First-principles data

o-Hf₀.₅Zr₀.₅O₂ (Pca2₁, polar), film constrained in plane to the (101) net of the polar phase, biaxially strained by +3%, own lowest-energy orientation, alloy modeled by one Hf₁₆Zr₁₆O₆₄ SQS; r²SCAN (remark: not checked against measurements); shortest edge of the pseudocubic cell 5.083 Å; middle edge of the pseudocubic cell 5.202 Å; longest edge of the pseudocubic cell 5.296 Å
orthorhombic antipolar ZrO₂ (space group No. 61, Pbca) containing cerium on 12.5% of its cation sites, film constrained in plane to the (001) net of the polar phase, biaxially strained by -2%, own lowest-energy orientation, alloy modeled by one Zr₂₈Ce₄O₆₄ SQS; GGA-PBEsol (remark: not checked against measurements); shortest edge of the pseudocubic cell 5.000 Å; middle edge of the pseudocubic cell 5.184 Å; longest edge of the pseudocubic cell 5.295 Å